DFT results

α-Al2O3 (space group R-3c), H on O's site, charge -2, 1 unpaired electron, H relaxed off the site, like an interstitial beside a vacancy, no free-carrier scattering, 1e20 defects/cm³; r²SCAN + T-matrix and Boltzmann transport (remark: this method missed its lab check on dopants that give free carriers; leaves out scattering by the defect's spin or reorientation); average defect scattering rate of 2 THz phonons from mass contrast alone 0.020 ns⁻¹; average defect scattering rate of 3 THz phonons from mass contrast alone 0.095 ns⁻¹; average defect scattering rate of 4 THz phonons from mass contrast alone 0.28 ns⁻¹; average defect scattering rate of 6 THz phonons from mass contrast alone 1.2 ns⁻¹; average defect scattering rate of 8 THz phonons from mass contrast alone 2.5 ns⁻¹; average defect scattering rate of 12 THz phonons from mass contrast alone 12 ns⁻¹
4H-CSi, substitutional Cu on the Si site (Cu$_{\mathrm{Si}}$), polytype: 4H, site: Si (hexagonal), charge: -2, unpaired electrons: 1, defect conc.: 1E20/cm³, free-carrier scattering: not included; PBEsol (partly with r²SCAN force constants) + T-matrix and Boltzmann transport (remark: the same calculation in r2SCAN missed its lab check on dopants that give free carriers; leaves out scattering by the defect's spin or reorientation; rough, as its electronic state depends on the k-points; sensitive to a small gap between the defect's levels); average defect scattering rate of 2 THz phonons from mass contrast alone 0.15 ns⁻¹; average defect scattering rate of 3 THz phonons from mass contrast alone 0.91 ns⁻¹; average defect scattering rate of 4 THz phonons from mass contrast alone 4.0 ns⁻¹; average defect scattering rate of 6 THz phonons from mass contrast alone 66 ns⁻¹; average defect scattering rate of 8 THz phonons from mass contrast alone 93 ns⁻¹; average defect scattering rate of 12 THz phonons from mass contrast alone 46 ns⁻¹